Relaxed structures from a DFT study of interstitial H at the (011) twin boundary in monoclinic HfO2

They can include metastable forms and reference structures, such as a clean host or a free molecule. Learned potentials proposed many of the starting structures, and made any amorphous part.

A periodic cell (HHf80O160, charge -1), relaxed in r2SCAN:
241
Lattice="-3.3708 10.3634 -10.4455 3.3708 10.3634 10.4455 14.469 0 5.2227" pbc="T T T"
Hf -2.393 10.631 -8.92
O -0.679 9.536 -8.636
O -1.659 11.283 -7.017
O 3.443 11.268 -7.01
Hf 0.061 10.197 -6.741
Hf 5.158 10.175 -6.734
O -1.108 8.679 -6.02
O 3.996 8.664 -6.011
O -1.162 13.884 -5.917
O 0.704 6.469 -5.315
O 5.808 11.648 -5.322
O 0.69 11.657 -5.32
O 1.198 9.146 -5.092
O 6.305 9.138 -5.089
O 1.186 14.312 -5.095
O 3.002 6.956 -4.374
O 3.003 12.116 -4.408
O 8.118 12.124 -4.394
Hf -0.368 8.018 -4.115
Hf 4.738 8.014 -4.104
Hf -0.388 13.2 -4.093
Hf 4.723 13.197 -4.128
Hf 1.861 5.419 -3.665
Hf 1.84 10.611 -3.682
Hf 6.948 10.613 -3.684
Hf 1.83 15.787 -3.683
O 3.563 9.533 -3.401
O 8.676 9.536 -3.408
O 3.551 14.702 -3.406
O 0.272 6.543 -2.699
O 5.389 6.553 -2.698
O 0.266 11.716 -2.697
O 5.374 11.728 -2.709
O 10.497 11.731 -2.715
O 0.257 16.897 -2.702
O 0.759 3.866 -2.483
O 0.763 9.05 -2.476
O 5.876 9.07 -2.482
O 10.99 9.062 -2.483
O 0.755 14.233 -2.475
O 5.862 14.236 -2.482
O 7.705 6.065 -1.776
O 2.578 11.258 -1.779
O 7.691 11.262 -1.783
O 2.569 16.43 -1.782
O 2.564 6.043 -1.74
Hf 4.3 10.174 -1.501
Hf 9.426 10.187 -1.511
Hf 4.295 15.354 -1.505
Hf 4.296 4.988 -1.397
Hf 1.402 2.367 -1.094
Hf 1.399 7.57 -1.058
Hf 6.55 7.597 -1.088
Hf 11.637 7.594 -1.069
Hf 1.4 12.761 -1.064
Hf 6.508 12.765 -1.071
Hf 11.628 12.777 -1.064
Hf 1.401 17.946 -1.068
O 3.2 3.301 -0.958
O 3.122 8.657 -0.795
O 8.267 8.679 -0.793
O 3.121 13.846 -0.79
O 8.224 13.849 -0.784
O 10.07 6.469 -0.095
O 5.031 6.557 -0.118
O 4.936 11.66 -0.096
O 10.057 11.657 -0.097
O 4.938 16.824 -0.093
O 0.328 3.946 0.128
O 5.655 3.884 0.082
O 0.323 9.128 0.135
O 10.567 9.143 0.131
O 5.441 9.164 0.126
O 0.323 14.317 0.134
O 5.433 14.319 0.134
O 10.535 14.319 0.148
O 0.327 19.499 0.126
H 3.783 4.893 0.51
O 2.146 1.751 0.787
O 2.143 6.912 0.846
O 7.281 6.937 0.833
O 12.377 6.942 0.832
O 2.139 12.118 0.836
O 7.248 12.12 0.833
O 12.365 12.105 0.841
O 2.139 17.303 0.835
O 7.248 17.296 0.834
Hf 3.832 2.973 1.02
Hf 8.975 2.836 1.093
Hf 3.871 8.012 1.1
Hf 8.979 8.016 1.107
Hf 3.864 13.2 1.11
Hf 8.973 13.199 1.114
Hf 3.864 18.385 1.108
Hf 6.042 5.416 1.501
Hf 11.2 5.428 1.541
Hf 0.966 10.604 1.544
Hf 6.079 10.609 1.542
Hf 11.194 10.604 1.547
Hf 0.968 15.792 1.545
Hf 6.076 15.79 1.547
Hf 0.952 5.413 1.573
Hf 11.185 15.789 1.555
O 7.805 4.346 1.801
O 12.924 4.347 1.814
O 2.691 9.524 1.815
O 7.808 9.537 1.815
O 12.92 9.524 1.823
O 2.695 14.715 1.818
O 7.798 14.709 1.826
O 12.901 14.702 1.852
O 2.465 4.138 2.023
O 4.512 1.409 2.5
O 9.622 1.364 2.514
O 4.477 6.542 2.511
O 9.629 6.544 2.516
O 4.507 11.725 2.517
O 9.62 11.724 2.518
O 4.508 16.912 2.519
O 9.614 16.908 2.526
O 4.969 3.92 2.716
O 10.116 3.877 2.739
O 5.002 9.05 2.736
O 10.115 9.053 2.746
O 5.001 14.236 2.747
O 4.997 19.43 2.744
O 10.109 19.42 2.747
O 10.106 14.235 2.752
O 1.7 6.098 3.45
O 6.805 6.07 3.415
O 11.938 6.069 3.443
O 1.706 11.251 3.442
O 1.709 16.438 3.447
O 6.814 11.249 3.454
O 11.929 11.246 3.454
O 6.811 16.436 3.454
O 11.922 16.434 3.46
Hf 3.397 4.972 3.73
Hf 8.526 4.991 3.695
Hf 13.664 4.988 3.718
Hf 3.427 10.166 3.716
Hf 8.539 10.169 3.721
Hf 13.656 10.166 3.721
Hf 3.432 15.359 3.724
Hf 8.537 15.354 3.728
Hf 13.648 15.354 3.73
Hf 5.622 2.411 4.128
Hf 10.752 2.404 4.148
Hf 5.637 7.566 4.14
Hf 10.756 7.574 4.15
Hf 5.644 12.763 4.161
Hf 10.751 12.76 4.161
Hf 10.751 17.949 4.165
Hf 5.641 17.956 4.158
O 7.351 3.488 4.417
O 12.478 3.483 4.425
O 2.243 8.669 4.436
O 7.364 8.651 4.417
O 12.482 8.653 4.426
O 2.262 13.841 4.425
O 7.366 13.842 4.436
O 12.482 13.835 4.435
O 12.48 19.024 4.43
O 14.28 1.276 5.123
O 4.062 6.461 5.133
O 9.178 6.459 5.12
O 14.29 6.46 5.133
O 4.071 11.641 5.124
O 9.185 11.641 5.129
O 14.299 11.641 5.133
O 9.178 16.828 5.136
O 14.297 16.83 5.134
O 9.664 3.95 5.347
O 4.561 9.124 5.346
O 9.675 9.126 5.351
O 4.569 14.32 5.357
O 9.677 14.316 5.353
O 6.378 6.925 6.044
O 11.487 6.933 6.054
O 6.369 12.128 6.074
O 11.491 12.121 6.063
O 11.487 17.312 6.067
Hf 13.213 2.84 6.327
Hf 2.989 8.01 6.328
Hf 8.101 8.01 6.321
Hf 13.217 8.007 6.328
Hf 2.997 13.199 6.328
Hf 13.216 13.199 6.335
Hf 13.219 18.384 6.333
Hf 8.098 13.216 6.353
Hf 10.308 5.422 6.758
Hf 5.211 10.591 6.756
Hf 10.321 10.599 6.761
Hf 10.309 15.783 6.778
O 12.024 4.346 7.036
O 6.939 9.524 7.021
O 12.051 9.52 7.028
O 6.948 14.737 7.041
O 12.059 14.723 7.029
O 8.734 6.54 7.736
O 13.848 6.539 7.748
O 3.63 11.716 7.73
O 8.747 11.715 7.732
O 13.865 11.723 7.741
O 13.872 16.913 7.741
O 14.296 3.875 7.988
O 4.121 9.039 7.956
O 9.241 9.048 7.962
O 14.358 9.05 7.966
O 9.256 14.235 7.951
O 14.368 14.236 7.963
O 11.07 11.219 8.65
O 11.04 6.071 8.662
O 5.905 11.169 8.667
Hf 7.671 10.176 8.944
Hf 12.784 10.167 8.939
Hf 12.795 15.352 8.939
Hf 12.76 4.994 8.951
Hf 9.877 7.584 9.377
Hf 14.987 7.585 9.386
Hf 9.9 12.755 9.352
Hf 15.001 12.762 9.378
O 6.506 8.642 9.643
O 11.611 8.651 9.65
O 11.673 13.797 9.61
O 8.332 11.634 10.339
O 13.445 11.635 10.349
O 13.418 6.463 10.36
O 8.805 9.129 10.579
O 13.914 9.129 10.585
O 13.94 14.319 10.579
O 15.732 6.93 11.286
O 10.665 12.082 11.255
O 15.743 12.118 11.279
Hf 12.336 8.021 11.56
Hf 9.431 10.639 11.975
Hf 14.562 10.608 11.988
O 11.16 9.522 12.268
O 16.281 9.522 12.263
O 15.299 11.252 13.89
Hf 17.022 10.167 14.161

A periodic cell (HHf80O160, charge -1), relaxed in r2SCAN:
241
Lattice="-3.3708 10.3634 -10.4455 3.3708 10.3634 10.4455 14.469 0 5.2227" pbc="T T T"
Hf -2.537 10.577 -8.917
O -0.799 9.516 -8.658
O -1.804 11.209 -7.007
O 3.307 11.215 -7.01
Hf -0.067 10.145 -6.749
Hf 5.038 10.144 -6.744
Hf 2.138 12.741 -6.312
O -1.247 13.815 -6.05
O -1.239 8.621 -6.047
O 3.872 8.623 -6.038
O 0.57 6.431 -5.329
O 0.564 11.62 -5.336
O 5.673 11.612 -5.332
O 1.068 9.11 -5.114
O 6.18 9.104 -5.107
O 1.063 14.293 -5.112
O 2.875 6.916 -4.395
O 2.874 12.102 -4.407
O 7.972 12.095 -4.397
Hf -0.511 7.989 -4.148
Hf 4.608 7.984 -4.134
Hf -0.504 13.173 -4.136
Hf 4.607 13.171 -4.137
Hf 1.71 5.393 -3.692
Hf 1.707 10.588 -3.707
Hf 6.812 10.57 -3.692
Hf 1.706 15.759 -3.694
O 3.433 9.502 -3.425
O 8.553 9.51 -3.431
O 3.437 14.688 -3.429
O 0.142 6.526 -2.718
O 5.257 6.508 -2.725
O 0.131 11.698 -2.722
O 5.24 11.696 -2.721
O 10.357 11.697 -2.715
O 0.131 16.877 -2.716
O 0.643 3.851 -2.488
O 0.642 9.027 -2.511
O 5.744 9.018 -2.497
O 10.862 9.024 -2.499
O 0.633 14.203 -2.497
O 5.743 14.202 -2.497
O 2.455 6.043 -1.775
O 7.558 6.022 -1.789
O 2.44 11.215 -1.797
O 7.548 11.208 -1.783
O 2.438 16.392 -1.786
Hf 4.2 4.949 -1.549
Hf 9.285 10.142 -1.522
Hf 4.17 10.15 -1.529
Hf 4.172 15.326 -1.521
Hf 1.27 2.37 -1.079
Hf 6.398 7.543 -1.093
Hf 1.262 7.581 -1.139
Hf 11.495 7.551 -1.087
Hf 1.274 12.732 -1.084
Hf 6.382 12.736 -1.087
Hf 11.498 12.72 -1.07
Hf 1.272 17.915 -1.082
O 3.002 3.454 -0.819
O 3.007 8.634 -0.781
O 8.125 8.611 -0.825
O 3.002 13.802 -0.815
O 8.112 13.8 -0.812
O 4.792 6.436 -0.105
O 9.926 6.429 -0.108
O 4.817 11.618 -0.108
O 9.92 11.611 -0.101
O 4.807 16.798 -0.104
O 0.181 3.905 0.124
O 5.319 3.931 0.103
O 0.244 9.073 0.119
O 5.357 9.128 0.113
O 10.428 9.104 0.115
O 0.203 14.279 0.115
O 5.309 14.289 0.117
O 10.421 14.289 0.121
O 0.199 19.467 0.115
H 2.736 6.041 0.572
O 1.998 1.749 0.833
O 2.142 6.78 0.798
O 7.11 6.926 0.823
O 12.234 6.915 0.821
O 2.017 12.076 0.82
O 7.125 12.116 0.827
O 12.233 12.098 0.826
O 2.005 17.28 0.827
O 7.113 17.285 0.83
Hf 3.736 2.813 1.083
Hf 8.852 2.808 1.089
Hf 8.854 7.986 1.09
Hf 3.859 8.082 1.114
Hf 3.738 13.167 1.092
Hf 8.859 13.173 1.098
Hf 3.736 18.351 1.091
Hf 8.846 18.351 1.096
Hf 5.953 5.397 1.532
Hf 11.065 5.395 1.531
Hf 0.838 10.57 1.532
Hf 5.979 10.613 1.538
Hf 11.06 10.574 1.53
Hf 0.837 15.757 1.528
Hf 5.949 15.76 1.529
Hf 11.062 15.76 1.533
Hf 0.716 5.317 1.596
O 7.686 4.333 1.788
O 12.804 4.33 1.804
O 2.556 4.364 1.762
O 2.557 9.455 1.815
O 7.694 9.515 1.794
O 12.799 9.509 1.792
O 2.567 14.684 1.796
O 7.685 14.696 1.794
O 12.795 14.69 1.794
O 4.375 1.343 2.499
O 9.488 1.336 2.502
O 4.375 6.548 2.503
O 9.496 6.518 2.505
O 4.374 11.697 2.51
O 9.493 11.699 2.51
O 4.375 16.879 2.505
O 9.489 16.881 2.51
O 9.994 3.843 2.723
O 4.861 3.854 2.715
O 9.998 9.022 2.729
O 4.903 9.052 2.737
O 4.876 14.206 2.729
O 9.99 14.207 2.73
O 4.878 19.388 2.723
O 9.988 19.39 2.728
O 1.55 6.039 3.423
O 6.683 6.03 3.436
O 11.809 6.036 3.441
O 1.576 11.211 3.433
O 6.695 11.226 3.44
O 11.798 11.206 3.44
O 1.569 16.392 3.435
O 6.681 16.395 3.439
O 11.795 16.392 3.441
Hf 3.295 4.975 3.698
Hf 8.419 4.963 3.701
Hf 13.53 4.956 3.711
Hf 3.302 10.146 3.717
Hf 8.425 10.141 3.705
Hf 13.528 10.146 3.697
Hf 3.3 15.324 3.703
Hf 8.414 15.327 3.703
Hf 13.53 15.323 3.702
Hf 10.616 2.369 4.135
Hf 10.632 7.55 4.144
Hf 5.513 12.738 4.145
Hf 10.632 12.734 4.141
Hf 5.512 17.916 4.138
Hf 10.627 17.918 4.14
Hf 5.522 7.55 4.152
O 7.242 3.445 4.4
O 12.35 3.438 4.406
O 2.129 8.627 4.417
O 7.252 8.624 4.407
O 12.38 8.615 4.408
O 2.136 13.803 4.411
O 7.247 13.806 4.407
O 12.368 13.795 4.403
O 12.36 18.985 4.406
O 14.163 1.244 5.118
O 3.931 6.435 5.116
O 9.055 6.434 5.116
O 14.235 6.432 5.141
O 3.939 11.616 5.122
O 9.057 11.614 5.118
O 14.175 11.596 5.117
O 9.055 16.795 5.115
O 14.168 16.792 5.117
O 9.551 3.926 5.337
O 4.439 9.109 5.34
O 9.562 9.107 5.34
O 4.443 14.288 5.343
O 9.559 14.286 5.332
O 6.247 6.917 6.047
O 11.37 6.911 6.048
O 6.249 12.098 6.049
O 11.364 12.098 6.049
O 11.362 17.283 6.048
Hf 13.065 2.783 6.309
Hf 2.866 7.987 6.318
Hf 7.985 7.988 6.316
Hf 13.093 7.992 6.316
Hf 2.866 13.17 6.319
Hf 7.986 13.161 6.307
Hf 13.097 13.163 6.315
Hf 13.094 18.352 6.314
Hf 10.203 15.755 6.741
Hf 10.188 5.397 6.753
Hf 5.081 10.579 6.756
Hf 10.194 10.577 6.754
O 11.926 4.329 7.022
O 6.81 9.507 7.02
O 11.927 9.51 7.016
O 6.816 14.688 7.013
O 11.935 14.689 7.011
O 8.608 6.516 7.729
O 13.687 6.518 7.748
O 3.506 11.7 7.73
O 8.617 11.694 7.728
O 13.735 11.691 7.727
O 13.734 16.877 7.726
O 9.134 14.197 7.935
O 14.236 14.201 7.949
O 14.218 3.832 7.962
O 4.004 9.025 7.951
O 9.116 9.024 7.951
O 14.227 9.019 7.955
O 10.905 6.023 8.67
O 5.812 11.215 8.664
O 10.925 11.209 8.662
Hf 12.631 4.964 8.946
Hf 7.543 10.144 8.927
Hf 12.656 10.143 8.929
Hf 12.664 15.32 8.925
Hf 9.75 7.555 9.365
Hf 14.862 7.557 9.377
Hf 9.76 12.731 9.363
Hf 14.872 12.732 9.364
O 6.374 8.621 9.628
O 11.488 8.618 9.628
O 11.494 13.8 9.625
O 8.178 11.621 10.339
O 13.298 11.615 10.339
O 13.286 6.434 10.353
O 8.679 9.111 10.559
O 13.79 9.108 10.566
O 13.803 14.287 10.56
O 15.602 6.916 11.274
O 10.488 12.102 11.271
O 15.606 12.098 11.272
Hf 9.318 10.582 11.974
Hf 14.434 10.579 11.977
O 11.051 9.513 12.239
O 16.164 9.508 12.243
O 15.166 11.214 13.884
Hf 16.897 10.142 14.149

A periodic cell (HHf80O160, charge -1), relaxed in r2SCAN:
241
Lattice="-3.3708 10.3634 -10.4455 3.3708 10.3634 10.4455 14.469 0 5.2227" pbc="T T T"
Hf -2.479 10.676 -8.794
O -0.767 9.509 -8.623
O -1.737 11.244 -6.957
O 3.37 11.198 -7.007
Hf 0.005 10.135 -6.726
Hf 5.109 10.138 -6.74
Hf 2.207 12.723 -6.306
O -1.184 8.63 -6.027
O 3.945 8.616 -6.033
O -1.187 13.817 -6.018
O 0.629 6.433 -5.323
O 0.627 11.611 -5.318
O 5.747 11.607 -5.33
O 1.131 9.103 -5.1
O 6.264 9.106 -5.103
O 1.134 14.272 -5.118
O 2.945 6.91 -4.393
O 2.942 12.087 -4.401
O 8.048 12.1 -4.39
Hf -0.447 7.985 -4.124
Hf 4.678 7.985 -4.127
Hf -0.444 13.159 -4.122
Hf 4.679 13.15 -4.136
Hf 1.767 5.396 -3.688
Hf 1.772 10.573 -3.686
Hf 6.886 10.574 -3.684
Hf 1.784 15.721 -3.731
O 3.502 9.501 -3.423
O 8.621 9.512 -3.416
O 3.519 14.669 -3.437
O 0.189 6.512 -2.711
O 5.299 6.508 -2.713
O 0.193 11.688 -2.709
O 5.306 11.689 -2.712
O 10.393 11.729 -2.663
O 0.204 16.827 -2.75
O 0.69 3.836 -2.488
O 0.691 9.019 -2.49
O 5.807 9.016 -2.49
O 10.926 9.029 -2.509
O 0.704 14.192 -2.501
O 5.823 14.193 -2.495
O 2.497 6.026 -1.779
O 7.608 6.019 -1.774
O 2.504 11.211 -1.782
O 7.609 11.201 -1.769
O 2.537 16.358 -1.824
Hf 4.232 4.96 -1.517
Hf 4.237 10.139 -1.515
Hf 9.34 10.138 -1.501
Hf 4.269 15.297 -1.521
Hf 1.334 17.772 -1.166
Hf 1.327 2.379 -1.067
Hf 6.442 7.545 -1.078
Hf 1.331 7.55 -1.077
Hf 11.559 7.551 -1.077
Hf 1.336 12.727 -1.078
Hf 6.451 12.725 -1.074
Hf 11.536 12.767 -1.036
O 3.065 3.433 -0.812
O 3.062 8.62 -0.812
O 8.177 8.612 -0.813
O 3.068 13.803 -0.812
O 8.183 13.798 -0.808
H 1.49 19.68 -0.155
O 4.867 6.43 -0.103
O 9.982 6.431 -0.102
O 4.871 11.612 -0.099
O 9.974 11.612 -0.075
O 4.857 16.795 -0.109
O 0.256 3.925 0.124
O 5.373 3.923 0.117
O 0.255 9.105 0.12
O 5.37 9.103 0.12
O 10.482 9.104 0.12
O 0.252 14.291 0.117
O 5.379 14.285 0.12
O 10.479 14.294 0.134
O 0.511 19.559 0.06
O 2.067 1.751 0.848
O 2.062 6.916 0.83
O 7.175 6.917 0.833
O 12.292 6.912 0.824
O 2.065 12.097 0.83
O 7.174 12.102 0.84
O 2.068 17.244 0.785
O 7.173 17.281 0.831
O 12.283 12.107 0.854
Hf 3.81 2.81 1.098
Hf 8.906 2.802 1.094
Hf 3.795 7.985 1.094
Hf 8.909 7.981 1.097
Hf 3.798 13.164 1.097
Hf 8.904 13.167 1.11
Hf 3.78 18.345 1.106
Hf 8.91 18.345 1.097
Hf 0.892 5.398 1.536
Hf 6.009 5.395 1.53
Hf 11.12 5.394 1.531
Hf 0.894 10.576 1.534
Hf 6.008 10.573 1.534
Hf 11.119 10.575 1.543
Hf 0.898 15.748 1.537
Hf 6.008 15.759 1.537
Hf 11.122 15.764 1.544
O 2.626 4.326 1.798
O 7.742 4.326 1.794
O 12.853 4.325 1.8
O 2.627 9.506 1.799
O 7.743 9.508 1.798
O 12.852 9.505 1.802
O 2.628 14.681 1.804
O 7.745 14.697 1.804
O 12.849 14.68 1.81
O 4.432 1.328 2.512
O 9.547 1.331 2.507
O 4.436 6.513 2.504
O 9.546 6.512 2.509
O 4.436 11.695 2.51
O 9.544 11.697 2.523
O 4.433 16.878 2.508
O 9.561 16.886 2.519
O 4.936 3.837 2.727
O 10.048 3.838 2.73
O 4.936 9.022 2.727
O 10.046 9.022 2.733
O 4.94 14.204 2.731
O 10.052 14.208 2.741
O 4.933 19.381 2.734
O 10.071 19.386 2.737
O 1.629 6.035 3.439
O 6.74 6.024 3.441
O 11.853 6.03 3.44
O 1.629 11.213 3.441
O 6.739 11.208 3.445
O 1.639 16.406 3.429
O 6.746 16.394 3.443
O 11.85 11.206 3.452
O 11.873 16.41 3.452
Hf 3.357 4.958 3.698
Hf 8.474 4.956 3.704
Hf 13.587 4.963 3.706
Hf 3.361 10.143 3.704
Hf 8.471 10.14 3.71
Hf 13.587 10.141 3.71
Hf 3.365 15.323 3.707
Hf 8.479 15.325 3.713
Hf 13.579 15.297 3.702
Hf 10.684 2.373 4.144
Hf 5.573 7.549 4.136
Hf 10.686 7.55 4.144
Hf 5.573 12.731 4.147
Hf 5.579 17.911 4.15
Hf 10.679 12.727 4.153
Hf 10.71 17.93 4.155
O 7.312 3.427 4.399
O 12.418 3.44 4.411
O 2.191 8.62 4.411
O 7.304 8.618 4.412
O 12.418 8.618 4.411
O 2.187 13.809 4.413
O 7.305 13.801 4.413
O 12.412 13.794 4.415
O 12.525 18.988 4.449
O 14.22 1.252 5.143
O 4.004 6.424 5.106
O 9.112 6.428 5.117
O 14.224 6.432 5.123
O 3.997 11.611 5.121
O 9.107 11.608 5.129
O 14.226 11.614 5.123
O 9.145 16.801 5.119
O 14.225 16.81 5.102
O 9.617 3.92 5.337
O 4.503 9.102 5.333
O 9.61 9.101 5.345
O 4.499 14.287 5.344
O 9.608 14.286 5.348
O 6.306 6.906 6.046
O 11.418 6.916 6.052
O 6.304 12.088 6.057
O 11.412 12.098 6.064
O 11.431 17.302 6.088
Hf 13.142 2.815 6.321
Hf 2.93 7.978 6.305
Hf 8.038 7.98 6.315
Hf 13.15 7.987 6.319
Hf 2.923 13.173 6.313
Hf 8.034 13.164 6.321
Hf 13.15 13.162 6.322
Hf 13.138 18.329 6.34
Hf 10.25 5.396 6.749
Hf 5.136 10.567 6.753
Hf 10.244 10.573 6.761
Hf 10.247 15.75 6.764
O 11.982 4.335 7.021
O 6.861 9.493 7.033
O 11.979 9.505 7.022
O 6.867 14.684 7.024
O 11.99 14.695 7.016
O 8.678 6.507 7.726
O 13.787 6.519 7.735
O 3.562 11.695 7.731
O 8.663 11.69 7.74
O 13.788 11.693 7.733
O 13.789 16.87 7.734
O 4.059 8.978 7.937
O 14.285 3.856 7.965
O 9.169 9.018 7.958
O 14.291 9.023 7.954
O 9.178 14.199 7.953
O 14.293 14.199 7.954
O 10.976 6.028 8.665
O 5.848 11.2 8.678
O 10.976 11.204 8.667
Hf 12.708 4.967 8.933
Hf 7.597 10.145 8.931
Hf 12.712 10.138 8.928
Hf 12.717 15.318 8.933
Hf 9.809 7.548 9.369
Hf 14.926 7.551 9.367
Hf 9.814 12.729 9.369
Hf 14.928 12.731 9.367
O 11.541 8.619 9.636
O 11.548 13.793 9.629
O 6.339 8.67 9.665
O 13.354 6.432 10.347
O 8.238 11.61 10.345
O 13.353 11.61 10.341
O 8.707 9.096 10.561
O 13.852 9.102 10.563
O 13.852 14.285 10.566
O 15.663 6.913 11.277
O 10.544 12.094 11.277
O 15.662 12.096 11.275
Hf 9.376 10.57 11.979
Hf 14.482 10.578 11.966
O 11.116 9.503 12.244
O 16.224 9.51 12.235
O 15.225 11.21 13.88
Hf 16.959 10.18 14.102

A periodic cell (HHf80O160, charge -1), relaxed in r2SCAN:
241
Lattice="-3.3708 10.3634 -10.4455 3.3708 10.3634 10.4455 14.469 0 5.2227" pbc="T T T"
Hf -2.438 10.622 -8.944
O -0.702 9.555 -8.682
O -1.702 11.261 -7.04
O 3.41 11.257 -7.038
Hf 0.027 10.185 -6.773
Hf 5.143 10.188 -6.77
O -1.15 8.671 -6.069
O 3.971 8.67 -6.063
O -1.139 13.857 -6.073
O 0.664 6.479 -5.362
O 0.666 11.658 -5.36
O 5.782 11.66 -5.36
O 1.165 9.149 -5.139
O 6.282 9.151 -5.137
O 1.168 14.334 -5.137
O 2.978 6.951 -4.434
O 2.978 12.136 -4.429
O 8.086 12.151 -4.422
Hf -0.414 8.034 -4.166
Hf 4.704 8.031 -4.161
Hf -0.408 13.214 -4.163
Hf 4.706 13.214 -4.161
Hf 1.789 5.447 -3.735
Hf 1.8 10.622 -3.723
Hf 6.917 10.626 -3.726
Hf 1.804 15.803 -3.72
O 8.655 9.562 -3.464
O 3.536 14.732 -3.457
O 3.526 9.539 -3.445
O 0.232 6.564 -2.75
O 5.338 6.553 -2.729
O 0.226 11.742 -2.747
O 5.342 11.746 -2.747
O 10.456 11.745 -2.746
O 0.229 16.923 -2.743
O 0.734 3.89 -2.528
O 0.732 9.067 -2.524
O 5.846 9.075 -2.527
O 10.964 9.073 -2.525
O 0.729 14.25 -2.526
O 5.846 14.252 -2.526
O 2.561 6.073 -1.838
O 7.643 6.07 -1.823
O 7.644 11.249 -1.809
O 2.537 11.264 -1.82
O 2.538 16.439 -1.815
Hf 4.274 4.906 -1.667
Hf 4.267 10.196 -1.553
Hf 9.387 10.194 -1.557
Hf 4.271 15.369 -1.55
Hf 1.356 2.408 -1.114
Hf 1.385 7.6 -1.121
Hf 6.495 7.616 -1.133
Hf 11.585 7.596 -1.111
Hf 1.367 12.78 -1.113
Hf 6.485 12.783 -1.115
Hf 11.6 12.781 -1.114
Hf 1.37 17.96 -1.11
O 3.098 3.467 -0.863
O 8.203 8.642 -0.881
O 8.222 13.847 -0.857
O 3.098 8.701 -0.801
O 3.1 13.848 -0.846
O 4.653 6.385 -0.075
O 9.999 6.475 -0.136
O 4.913 11.654 -0.133
O 10.026 11.659 -0.142
O 4.91 16.84 -0.136
O 0.298 3.972 0.085
O 5.413 3.966 0.065
H 3.675 6.265 0.142
O 5.41 9.135 0.105
O 10.489 9.145 0.088
O 0.308 9.15 0.093
O 0.294 14.333 0.084
O 5.408 14.331 0.084
O 10.527 14.337 0.078
O 0.298 19.515 0.087
O 2.1 1.785 0.796
O 2.197 6.912 0.765
O 7.109 6.957 0.758
O 12.318 6.965 0.794
O 2.097 12.142 0.796
O 12.33 12.144 0.794
O 7.222 12.151 0.792
O 2.103 17.325 0.797
O 7.216 17.327 0.796
Hf 3.838 2.839 1.051
Hf 8.95 2.845 1.063
Hf 8.924 8.015 1.052
Hf 3.831 8.173 1.149
Hf 3.829 13.217 1.062
Hf 8.956 13.218 1.054
Hf 3.834 18.395 1.062
Hf 0.939 5.436 1.499
Hf 11.154 5.444 1.502
Hf 0.897 10.648 1.505
Hf 6.055 10.648 1.505
Hf 11.155 10.62 1.494
Hf 0.929 15.806 1.499
Hf 6.048 15.804 1.497
Hf 11.163 15.805 1.497
Hf 6.046 5.402 1.551
O 2.688 4.381 1.752
O 7.78 4.372 1.772
O 12.894 4.383 1.768
O 7.761 9.535 1.756
O 2.628 9.587 1.808
O 12.888 9.551 1.764
O 2.661 14.734 1.766
O 7.784 14.739 1.755
O 12.895 14.737 1.762
O 4.475 1.382 2.472
O 9.586 1.38 2.477
O 4.477 6.604 2.493
O 9.563 6.559 2.47
O 9.582 11.737 2.466
O 4.461 11.753 2.486
O 4.475 16.925 2.474
O 9.588 16.923 2.474
O 4.973 3.886 2.698
O 10.087 3.887 2.7
O 4.961 9.118 2.734
O 10.074 9.059 2.688
O 10.09 14.248 2.684
O 4.973 14.257 2.694
O 4.977 19.433 2.696
O 10.088 19.433 2.698
O 1.674 6.088 3.397
O 6.781 6.072 3.417
O 11.889 6.079 3.408
O 11.889 11.248 3.403
O 1.647 11.276 3.421
O 6.785 11.265 3.397
O 1.663 16.444 3.407
O 6.783 16.44 3.404
O 11.892 16.438 3.409
Hf 3.399 5.015 3.677
Hf 8.523 5.004 3.686
Hf 13.629 5.011 3.673
Hf 3.381 10.224 3.715
Hf 8.512 10.181 3.663
Hf 13.627 10.185 3.67
Hf 3.393 15.372 3.67
Hf 8.516 15.37 3.664
Hf 13.626 15.372 3.673
Hf 5.613 2.409 4.117
Hf 10.728 2.416 4.113
Hf 5.606 7.603 4.124
Hf 10.725 7.599 4.11
Hf 5.609 12.786 4.107
Hf 10.73 12.778 4.097
Hf 5.612 17.96 4.108
Hf 10.725 17.963 4.109
O 7.343 3.485 4.377
O 12.46 3.488 4.375
O 2.23 8.676 4.384
O 7.341 8.668 4.376
O 12.462 8.664 4.376
O 7.351 13.838 4.353
O 12.46 13.843 4.367
O 2.223 13.858 4.385
O 12.459 19.028 4.374
O 14.26 1.295 5.09
O 4.033 6.48 5.096
O 9.153 6.479 5.089
O 14.298 6.486 5.092
O 4.032 11.673 5.102
O 9.155 11.651 5.073
O 14.255 11.66 5.087
O 9.152 16.841 5.087
O 14.265 16.842 5.087
O 9.652 3.971 5.312
O 9.651 9.15 5.305
O 4.532 9.157 5.324
O 4.538 14.334 5.303
O 9.66 14.333 5.282
O 6.345 6.961 6.018
O 11.464 6.962 6.016
O 6.353 12.128 6.003
O 11.451 12.147 6.015
O 11.457 17.333 6.019
Hf 8.098 13.178 6.243
Hf 13.191 2.853 6.284
Hf 2.963 8.032 6.294
Hf 8.079 8.03 6.286
Hf 13.196 8.033 6.284
Hf 2.958 13.222 6.29
Hf 13.183 13.22 6.28
Hf 13.192 18.4 6.285
Hf 10.293 5.444 6.724
Hf 5.179 10.624 6.731
Hf 10.297 10.614 6.719
Hf 10.295 15.807 6.708
O 6.902 14.702 6.942
O 12.029 4.377 6.985
O 6.907 9.546 6.991
O 12.029 9.553 6.987
O 12.025 14.744 6.976
O 8.714 6.558 7.699
O 13.836 6.564 7.695
O 3.6 11.745 7.702
O 8.72 11.726 7.688
O 13.811 11.752 7.702
O 13.828 16.929 7.696
O 14.341 3.891 7.913
O 4.1 9.069 7.926
O 9.218 9.063 7.918
O 14.327 9.074 7.927
O 9.242 14.216 7.87
O 14.328 14.256 7.918
O 11.026 6.077 8.63
O 11.022 11.247 8.631
O 5.91 11.256 8.632
Hf 12.761 5.009 8.892
Hf 7.644 10.184 8.894
Hf 12.755 10.186 8.903
Hf 12.748 15.371 8.891
Hf 9.855 7.595 9.334
Hf 14.967 7.602 9.337
Hf 9.863 12.767 9.332
Hf 14.955 12.795 9.342
O 6.474 8.665 9.6
O 11.587 8.666 9.601
O 11.586 13.845 9.597
O 13.395 6.481 10.308
O 8.28 11.657 10.306
O 13.388 11.661 10.315
O 8.781 9.15 10.53
O 13.893 9.153 10.536
O 13.887 14.338 10.537
O 15.701 6.963 11.241
O 10.587 12.142 11.242
O 15.693 12.154 11.253
Hf 12.318 8.031 11.509
Hf 9.418 10.619 11.946
Hf 14.531 10.625 11.949
O 11.151 9.552 12.213
O 16.265 9.558 12.211
O 15.263 11.256 13.859
Hf 16.995 10.187 14.122
